## Ag9InSnBi in Amm2
DFT-PBEsol results
a-axis length: 4.181 Å
unit-cell edge length b: 5.975 Å
unit cell dimension c: 17.81 Å
theoretical density: 10.55 g/cm³
average nearest-neighbor distance: 2.904 Å
shortest bond length from Ag to its first coordination sphere: 2.877 Å

## HfCrN2 in P-3m1
MACE-MPA-0 (machine-learned potential) results
lowest q = 0 optical phonon frequency ν_opt (minus sign if imaginary): 107.9 cm⁻¹

## CaTiMoO6 in P312
DFT-PBE results
calculated energy band gap: 2.71 eV

## TiTa7Al2C6 in P3m1, -1.5% biaxial strain in the (0001) plane
DFT-r2SCAN results
out-of-plane strain ε⊥ for the (0001) orientation: 1.087 %

## HfZr3O8 in Cmmm
optB86b-vdW results
calculated Eg (direct): 3.386 eV

## CsNaF2 in R-3m
DFT-PBE results
cell volume per atom: 20.1 Å³/atom

## ScN in P63/mmc, -0.75% biaxial strain in the (0001) plane
PET-OMat-S (machine-learned potential) results
total energy per atom referenced to zero strain: 1.575 meV per atom
⟨σ∥⟩ (tension positive): -2.510 GPa

## Sn3Se2Te in P-3m1, +1.5% biaxial strain in the (0001) plane, other dimensions held
DFT-PBE results
calculated energy band gap: 0.00 eV